We ran ωB97M-V/SMD//B3LYP-D4 on the aqueous cleavage of the Si-N bond of Si(OH)3-NHSiH3 (a cluster model of silicon nitride) by HO2⁻ (keeping its O-O bond) (3 further explicit waters, etchant at 1 mol/L, associative path) (remark: this method missed its lab check) and found that its Gibbs energy of the reactant complex relative to the separated reactants (25 °C) is -13.0 kJ/mol, its Gibbs energy of the first transition state relative to the separated reactants (Si-O forms, 25 °C) is 30.0 kJ/mol, its Gibbs energy of the first intermediate relative to the separated reactants (adduct, 25 °C) is 6.2 kJ/mol, its Gibbs energy of the second transition state relative to the separated reactants (H transfer, 25 °C) is 39.0 kJ/mol, its Gibbs energy of the second intermediate relative to the separated reactants (adduct, 25 °C) is 22.1 kJ/mol and its Gibbs energy of the third transition state relative to the separated reactants (H transfer, 25 °C) is 28.3 kJ/mol.
When hydrogen displaced off-center from the aluminum lattice site in zirconium trialuminide in I4/mmm, no. 139 (Al 4e site, D0_23 structure) is calculated with DFT-PBEsol (remark: not checked against measurements), the formation energy relative to that of H's most stable site (extreme Al-rich limit, where a native defect costs no energy) is 1.68 eV, the formation energy relative to that of H's most stable site (extreme Zr-rich limit, where a native defect costs no energy) is 0.81 eV and the formation energy relative to that of H's most stable site (chemical potentials midway between their two extremes) is 1.25 eV.
We ran rev-vdW-DF2//r2SCAN+rVV10 on atomic Cl adsorbed on GaAs(100)-(2×2), ending in As-S pairs (0.78/nm² coverage) (remark: not checked against measurements) and found that its adsorption energy (negative if bound) is -2.21 eV and its adsorption energy (against half a free Cl2 molecule) is -0.80 eV.
When La2Rh2In in P4/mbm (r2SCAN structure) is calculated with HSE06 + Boltzmann transport with a constant mean free path (remark: the same calculation in r2SCAN missed its lab check), the apparent carrier density from the size of the mean Hall coefficient at 295 K is 2.19 ×10²² cm⁻³ and the Hall mobility at 295 K per nm of mean free path is 1.25 cm²/(V s).
We ran transition-state theory on HSE06-D3(BJ)//r2SCAN+rVV10 on the reaction Hf(NEtMe)4 → Hf(NEtMe)3* + NEtMe* (with further changes of bonds, opening one of the surface's Si-O bonds; Hf(NEtMe)4 = tetrakis(ethylmethylamido)hafnium) on dehydrated amorphous SiO₂ with 1.4 free OH groups per nm² and strained, exposed Si atoms (1.45 nm² periodic slab, gas held at 10 Pa) (remark: r2SCAN+rVV10 missed its lab check on sticking probabilities; a higher saddle may lie on the way; an upper limit; no saddle was found; one patch of a glass that a learned potential made; other bonds change too; the slab has a lower form) and found that its log10 of the net rate per site in s⁻¹, ignoring competing reactions (150 °C) is 4.1, its log10 of the net rate per site in s⁻¹, ignoring competing reactions (250 °C) is 4.1, its log10 of the net rate per site in s⁻¹, ignoring competing reactions (350 °C) is 4.0 and its log10 of the net rate per site in s⁻¹, ignoring competing reactions (450 °C) is 4.0.
We ran transition-state theory on optB88-vdW//r2SCAN+rVV10 on the reaction Hf(NMe2)4 → Hf(NMe2)3* + NMe2* (Hf(NMe2)4 = tetrakis(dimethylamido)hafnium) at a full inhibitor layer of butanoic acid (bound by nPrCOOH → C4H7O2* + ½ H2; 6.3 per nm²), less one molecule per cell, on bare Ru(0001) (1.57 nm² cell, gas at 10 Pa) (remark: not checked against measurements; from a constrained structure, not a true saddle; with estimated vibrations) and found that its log10 of the rate constant of the reaction from the adsorbed state in s⁻¹ (250 °C) is -36.2.
When a surface O atom (bonded to 2 Hf; 0.3 Å below the surface's top heavy atom; one of 8 alike) of pristine (001) facet of m-HfO₂ is calculated with r2SCAN ΔSCF on r2SCAN+rVV10 geometries (remark: its lab check passed, but had no case like this; the surface is metastable, as it has a lower form), the core-level O 1s binding energy (from the vacuum level, calibrated to one measured line) is 535.15 eV, the core-level O 1s binding-energy shift (relative to the substrate's own line) is -0.90 eV, the initial-state part of the O 1s shift (relative to the substrate's own line) is -0.88 eV and the final-state (screening) part of the O 1s shift (relative to the substrate's own line) is -0.02 eV.
We ran B3LYP-D4/C-PCM on Si–O bond cleavage in SiH₃–OSiH₃ (hydrogen silsesquioxane cluster model) by F⁻ in aqueous solution (3 additional explicit water molecules, 1 M etchant, associative mechanism) (remark: this method missed its lab check; rough, as its top isn't a saddle) and found that its Gibbs energy rise at 25 °C (between the two points that set ωB97M-V's barrier) is 77.8 kJ/mol.
When F⁺ elimination from SiF₃(OH)⁺ in vacuum to yield SiF₂(OH) is calculated with ωB97M-V//ωB97X-D3(BJ) (remark: not checked against measurements), the dissociation energy at 0 K is 11.73 eV.
When the gas-phase reaction AlH2(hfac) → Al(hfac) + H2 (hfac: hexafluoroacetylacetonate) is calculated with ωB97M-V (remark: this method missed its lab check on main-group barriers; the program warned about an electronic state), the activation enthalpy at 298 K (one step) is 324.4 kJ/mol and the activation entropy at 298 K and 1 bar (one step) is 6 J/(mol K).
We ran RPBE on a Ni-on-Al substitution in ruthenium aluminide in Pm-3m, no. 221 (remark: not checked against measurements) and found that its formation energy relative to that of Ni's most stable site (extreme Ru-rich limit, where a native defect costs no energy) is 0.07 eV, its formation energy relative to that of Ni's most stable site (extreme Al-rich limit, where a native defect costs no energy) is 2.15 eV and its formation energy relative to that of Ni's most stable site (chemical potentials midway between their two extremes) is 1.11 eV.
We ran LAK on r2SCAN geometries on an O atom (bonded to 1 In and 3 Zn; to 1 In and 2 Zn without the defect; 3.37 Å from the defect) at interstitial H (charge +1; as a hydroxyl; nearest metals Zn at 2.4 Å, Zn at 2.6 Å, Zn at 2.6 Å, In at 2.7 Å and Zn at 2.8 Å) in amorphous indium zinc oxide with an atomic In:Zn ratio of 1:2 (remark: such values missed their lab check; a learned potential made the glass) and found that its quadrupole coupling C_Q of ¹⁷O is -2.24 MHz.
When a Zn atom (bonded to 4 O; 2.38 Å from the defect) at interstitial H (charge -1; as a hydroxyl; nearest metals Zn at 2.2 Å, Zn at 2.4 Å, Zn at 2.4 Å, In at 2.6 Å and Zn at 2.7 Å) in amorphous indium zinc oxide with an atomic In:Zn ratio of 1:3 is calculated with HSE06 on r2SCAN geometries (remark: such values missed their lab check; a learned potential made the glass; it may ionize in a larger cell; metals trap two of the electrons, and in HSE06 such forms are almost never as stable as charge +1; includes a lasting rearrangement of the glass), the quadrupole coupling C_Q of ⁶⁷Zn is 16.2 MHz.
When a Sc-on-Si substitution next to H in an interstitial position in 4H-silicon carbide (4H polytype, charge 0, Cs symmetry, local vibrational mode: the 2nd highest of 4, a bend or wag of H across its bond to C) is calculated with PBEsol at r2SCAN's lattice, the harmonic wavenumber is 997 cm-1.
When a Zn atom (bonded to 4 O; 3.33 Å from the defect) at an O vacancy holding one H (charge -1; as H on metal; the missing O was bonded to 3 In and 1 Ga; nearest metals Ga at 2.0 Å, In at 2.2 Å, In at 2.3 Å, In at 2.7 Å and In at 3.0 Å) in low-density amorphous InGaZnO₄ (5.53 g/cm³) is calculated with DFT-r2SCAN (remark: not checked against measurements; a learned potential made the glass; metals trap two of the electrons, and in HSE06 such forms are almost never as stable as charge +1; without the cell's charged background, about 0.2 eV higher per unit of positive charge; with the core hole its sign may differ), the initial-state Zn 1s binding-energy shift (relative to its element's mean in the defect-free film) is -0.05 eV and the initial-state Zn 1s binding-energy shift (relative to the same atom without the defect) is 0.00 eV.
We ran r2SCAN+rVV10 on the reaction N-H* + RuO4 → N-RuO3(OH)* on amorphous Si₂N₂O surface terminated with 1.7 NH₂, 3.4 OH and 3.4 NH groups per nm² (1.18 nm² of surface per supercell) (remark: this method missed its lab check on barriers; an electron probably moves on adsorption; its edge-sharing tetrahedra may be unusually reactive; one patch of a glass that a learned potential made; the slab has a lower form) and found that its activation barrier (from the adsorbed state) is 1.36 eV.
When an O atom (neighbours Zn at 2.04 Å (which has 5 O), In at 2.06 Å (5 O), In at 2.09 Å (5 O), Zn at 2.10 Å (5 O)) in amorphous In-Zn oxide (In:Zn = 1:1) (defect-free, quenched sample 4, 1 eV broadening, energy scale calibrated to ZnO's measured peak) is calculated with r2SCAN with half a core hole (remark: not checked against measurements; a learned potential made the glass), the peak cross-section of the O K-edge absorption (1st of 2 peaks) is 1.23 Mb and the peak cross-section of the O K-edge absorption (2nd of 2 peaks) is 0.76 Mb.
When the gas-phase dissociative ionization e⁻ + InCl(OMe) → InCl + OCH3⁺ (rearranged) + 2 e⁻ is calculated with CCSD(T)//ωB97X-D3(BJ) (remark: not checked against measurements), the thermochemical threshold energy at 0 K is 8.17 eV.
We ran HSE06 at r2SCAN's lattice on B at a substitutional site next to H in an interstitial position in diamond cubic silicon (charge 0, C3v symmetry, local vibrational mode: the 3rd highest of 3) and found that its harmonic wavenumber (64-site cell, one k-point) is 583 cm-1.
When an adlayer of chd on Ir(111) (1.03 nm² cell, chd: 1,3-cyclohexadiene) is calculated with rev-vdW-DF2, the work function (1.0 per nm²) is 4.64 eV, the mean Bader charge per adsorbate (1.0 per nm²) is -0.08 e, the work function (1.9 per nm²) is 4.14 eV, the mean Bader charge per adsorbate (1.9 per nm²) is -0.19 e, the work function (2.9 per nm²) is 3.84 eV and the mean Bader charge per adsorbate (2.9 per nm²) is -0.26 e.
When an In atom (neighbours O at 2.06, 2.17, 2.18 and 2.31 Å; nearest metal Zn at 3.01 Å; 2.12 Å from the defect) with the most spin in its sphere at an O vacancy (charge +1; the missing O was bonded to 3 In and 1 Zn; nearest metals Zn at 2.0 Å, In at 2.1 Å, In at 2.5 Å, In at 3.0 Å and Zn at 3.6 Å) in amorphous In-Ga-Zn oxide (In:Ga:Zn = 4:2:3) is calculated with LAK on r2SCAN geometries (remark: not checked against measurements; a learned potential made the glass; it may ionize in a larger cell; the isotropic part lacks core polarization; this form is never the stable one in HSE06), the isotropic ¹¹⁵In hyperfine coupling is 2436 MHz, the principal ¹¹⁵In hyperfine value (smallest in size) is 2384 MHz, the principal ¹¹⁵In hyperfine value (middle in size) is 2388 MHz and the principal ¹¹⁵In hyperfine value (largest in size) is 2538 MHz.
We ran DFT-r2SCAN on a Zn atom (bonded to 4 O; 3.20 Å from the defect) at an O vacancy holding one H (charge +1; as H on metal; the missing O was bonded to 4 Zn; nearest metals Zn at 1.8 Å, Zn at 2.0 Å, Zn at 2.5 Å, Zn at 3.0 Å and Ga at 3.0 Å) in amorphous Ga-Zn oxide (Ga:Zn = 1:2) (remark: not checked against measurements; a learned potential made the glass; without the cell's charged background, about 0.2 eV higher per unit of positive charge; with the core hole its sign may differ) and found that its initial-state Zn 1s binding-energy shift (relative to its element's mean in the defect-free film) is 0.40 eV and its initial-state Zn 1s binding-energy shift (relative to the same atom without the defect) is -0.03 eV.
We ran r2SCAN+rVV10 on C substituting for B in free-standing single-layer h-BN (remark: a lower bound, as the guest's own compounds aren't counted; not checked against measurements) and found that its formation energy when neutral (B-rich, with C from graphite) is 4.47 eV and its formation energy when neutral (N-rich, with C from graphite) is 1.78 eV.
When Ru in an interstitial position in trigonal tellurium is calculated with DFT-HSE06 (remark: a lower state may be missing; this method missed its lab check), the lowest stable charge is -1 e.